{"compound": "ReSb₄V", "space_group": "Cm, no. 8", "method": "PET-OMAD-S (machine-learned potential)", "formation energy from the elements [eV/atom]": 0.06}
{"compound": "AgAuIn₄Sc₆", "space_group": "I4/mmm, no. 139", "method": "PET-MAD-S 1.6 (machine-learned potential)", "lowest zone-centre optic mode frequency (negative when imaginary) [cm-1]": 50.55}
{"compound": "Cu₂PtTi", "space_group": "P4/mmm, no. 123", "system": "lattice parameters set to HfPtCu₂ values", "method": "DFT-PBEsol", "mean density of states in a window of roughly ±0.2 eV centred on EF [states/eV per atom]": 1.268, "average electron speed at the Fermi level [10⁵ m/s]": 2.428, "spin polarisation near the Fermi level [%]": 12.39, "largest on-site spin moment [μB]": 0.488}
{"compound": "CaInMgZn₂", "space_group": "I4̄m2, no. 119", "method": "DFT-HSE06", "lowest zone-centre optic mode frequency (negative when imaginary) [cm-1]": 90.76}